First-principles data

## pristine W(110), reaction [C2H5O]* + Ru(tmm)(CO)3 → [C2H5O]Ru(tmm)(CO)2* + CO (Ru(tmm)(CO)3 = tricarbonyl(trimethylenemethane)ruthenium) at a full inhibitor layer of ethanol (bound by EtOH → C2H5O* + ½ H2; 6.7 per nm²), 1.48 nm² supercell, gas pressure 10 Pa
transition-state theory on r2SCAN+rVV10 results
remark: not checked against measurements; from a constrained structure, not a true saddle; with estimated vibrations
log₁₀ of the Arrhenius prefactor for the surface reaction starting from the adsorbed state, in s⁻¹, at 250 °C: 9.8
common logarithm of the forward reaction rate coefficient (per second, from the adsorbed state) at 250 °C: -40.2

## amorphous SiO2 with 4.1 OH/nm², reaction O-H* + MoF6 → O-MoF5* + HF at a full inhibitor layer of ethanol (bound by EtOH + OH* → C2H5O* + H2O; 3.4 per nm²), 1.45 nm² supercell, gas pressure 10 Pa
transition-state theory on r2SCAN+rVV10 results
remark: not checked against measurements; one patch of a glass that a learned potential made; the slab has a lower form; with estimated vibrations
log₁₀ of the Arrhenius prefactor for the surface reaction starting from the adsorbed state, in s⁻¹, at 400 °C: 11.3
common logarithm of the forward reaction rate coefficient (per second, from the adsorbed state) at 400 °C: 0.8

## NH2/NH-terminated amorphous Si3N4 (4.3 NH2/nm², 4.3 NH/nm²), reaction [C2H3O2]* + Ru(acac)3 → acac* + [C2H3O2]Ru(acac)2 (Ru(acac)3 = tris(acetylacetonato)ruthenium) at a full inhibitor layer of acetic acid (bound by AcOH + NH2* → C2H3O2* + NH3; 4.3 per nm²), 1.16 nm² supercell, gas pressure 10 Pa
transition-state theory on r2SCAN+rVV10 results
remark: not checked against measurements; crowded by its periodic images; from a constrained structure, not a true saddle; its edge-sharing tetrahedra may be unusually reactive; one patch of a glass that a learned potential made; the slab has a lower form; with estimated vibrations
log₁₀ of the Arrhenius prefactor for the surface reaction starting from the adsorbed state, in s⁻¹, at 250 °C: 11.6
common logarithm of the forward reaction rate coefficient (per second, from the adsorbed state) at 250 °C: -27.5

## amorphous Al2O3 with 7.2 OH/nm², reaction PhPO3H2 → C6H6O3P* + H* (by O-H scission; PhPO3H2 = phenylphosphonic acid), 1.11 nm² supercell, gas pressure 10 Pa
transition-state theory on r2SCAN+rVV10 results
remark: this method missed its lab check on sticking probabilities; a lower path may exist; includes a surface proton's move; one patch of a glass that a learned potential made; other bonds change too; the slab has a lower form; with estimated vibrations
log₁₀ of the Arrhenius prefactor for the surface reaction starting from the adsorbed state, in s⁻¹, at 250 °C: 14.3
common logarithm of the forward reaction rate coefficient (per second, from the adsorbed state) at 250 °C: 5.5

## pristine TiN(100), reaction Mo(NtBu)2(NMe2)2 → C12H29MoN4* + H* (by C-H scission, with the H going to the surface's N; Mo(NtBu)2(NMe2)2 = bis(tert-butylimido)bis(dimethylamido)molybdenum), 1.78 nm² supercell, gas pressure 10 Pa
transition-state theory on r2SCAN+rVV10 results
remark: this method missed its lab check on sticking probabilities; other bonds change too; with estimated vibrations
log₁₀ of the Arrhenius prefactor for the surface reaction starting from the adsorbed state, in s⁻¹, at 250 °C: 13.6
common logarithm of the forward reaction rate coefficient (per second, from the adsorbed state) at 250 °C: -4.5

## pristine Ru(0001), reaction Ru(dmbd)(CO)3 → Ru(dmbd)(CO)2* + CO* (Ru(dmbd)(CO)3 = tricarbonyl(2,3-dimethylbutadiene)ruthenium) at a full inhibitor layer of (dimethylamino)trimethylsilane (bound by SiMe3(NMe2) → SiC5H14N* + ½ H2; 1.9 per nm²), 1.57 nm² supercell, gas pressure 10 Pa
transition-state theory on r2SCAN+rVV10 results
remark: not checked against measurements; from a constrained structure, not a true saddle; the inhibitors move aside, over an unknown barrier; the rate leaves out the wait in a deeper state, so may be far too fast; the top may be a constrained point on the way into the layer; with estimated vibrations
log₁₀ of the Arrhenius prefactor for the surface reaction starting from the adsorbed state, in s⁻¹, at 250 °C: 12.1
common logarithm of the forward reaction rate coefficient (per second, from the adsorbed state) at 250 °C: -0.2

## bare Cu(111), reaction Ru(EtCp)2 → Ru(EtCp)* + EtCp* (Ru(EtCp)2 = bis(ethylcyclopentadienyl)ruthenium) at a full inhibitor layer of aniline (bound by aniline → C6H6N* + ½ H2; 5.4 per nm²), 1.48 nm² cell, gas at 10 Pa
transition-state theory on r2SCAN+rVV10 results
remark: not checked against measurements; a surface atom is drawn up, over an unknown barrier; from a constrained structure, not a true saddle; with estimated vibrations
log₁₀ of the Arrhenius prefactor for the surface reaction starting from the adsorbed state, in s⁻¹, at 250 °C: 13.9
common logarithm of the forward reaction rate coefficient (per second, from the adsorbed state) at 250 °C: -21.7

## amorphous TiO2 with 4.1 OH/nm², reaction Ru(tmm)(CO)3 → Ru(tmm)(CO)2* + CO (Ru(tmm)(CO)3 = tricarbonyl(trimethylenemethane)ruthenium) at a full inhibitor layer of ethanol (bound by EtOH + OH* → C2H5O* + H2O; 4.1 per nm²), less one molecule per cell,, 1.46 nm² supercell, gas pressure 10 Pa
transition-state theory on r2SCAN+rVV10 results
remark: not checked against measurements; an unconfirmed saddle; one patch of a glass that a learned potential made; with estimated vibrations
log₁₀ of the Arrhenius prefactor for the surface reaction starting from the adsorbed state, in s⁻¹, at 250 °C: 12.7
common logarithm of the forward reaction rate coefficient (per second, from the adsorbed state) at 250 °C: -3.6

## pristine Mo(110), reaction Ru(tmm)(CO)3 → Ru(tmm)(CO)2* + CO* (Ru(tmm)(CO)3 = tricarbonyl(trimethylenemethane)ruthenium) at a full inhibitor layer of acetic acid (bound by AcOH → C2H3O* + O* + ½ H2; 3.9 per nm²), 1.54 nm² supercell, gas pressure 10 Pa
transition-state theory on r2SCAN+rVV10 results
remark: not checked against measurements; from a constrained structure, not a true saddle; with estimated vibrations
log₁₀ of the Arrhenius prefactor for the surface reaction starting from the adsorbed state, in s⁻¹, at 250 °C: 10.8
common logarithm of the forward reaction rate coefficient (per second, from the adsorbed state) at 250 °C: 2.9

## amorphous HfO2 with 6.7 OH/nm², reaction OH* + imidazole → N2C3H3* + H2O, 1.19 nm² supercell, gas pressure 10 Pa
transition-state theory on r2SCAN+rVV10 results
remark: this method missed its lab check on sticking probabilities; one patch of a glass that a learned potential made; with estimated vibrations
log₁₀ of the Arrhenius prefactor for the surface reaction starting from the adsorbed state, in s⁻¹, at 250 °C: 12.8
common logarithm of the forward reaction rate coefficient (per second, from the adsorbed state) at 250 °C: 7.8

## Si(100)-2×1:H, with a single H on every dimer atom, reaction Ru(tmm)(CO)3 → Ru(tmm)(CO)2* + CO (Ru(tmm)(CO)3 = tricarbonyl(trimethylenemethane)ruthenium) at a full inhibitor layer of butylphosphonic acid (bound by BuPO3H2 + H* → PC4H10O3* + H2; 5.1 per nm²), less one molecule per cell,, 1.18 nm² supercell, gas pressure 10 Pa
transition-state theory on r2SCAN+rVV10 results
remark: not checked against measurements; from a constrained structure, not a true saddle; with estimated vibrations
log₁₀ of the Arrhenius prefactor for the surface reaction starting from the adsorbed state, in s⁻¹, at 250 °C: 14.4
common logarithm of the forward reaction rate coefficient (per second, from the adsorbed state) at 250 °C: -44.7

## amorphous Ta2O5 with 4.7 OH/nm², reaction O-H* + MoO2Cl2 → O-MoOCl2(OH)* at a full inhibitor layer of acetic acid (bound by AcOH + OH* → C2H3O2* + H2O; 3.9 per nm²), less one molecule per cell,, 1.27 nm² supercell, gas pressure 10 Pa
transition-state theory on r2SCAN+rVV10 results
remark: not checked against measurements; from a constrained structure, not a true saddle; one patch of a glass that a learned potential made; the slab has a lower form; with estimated vibrations
log₁₀ of the Arrhenius prefactor for the surface reaction starting from the adsorbed state, in s⁻¹, at 400 °C: 13.2
common logarithm of the forward reaction rate coefficient (per second, from the adsorbed state) at 400 °C: 1.5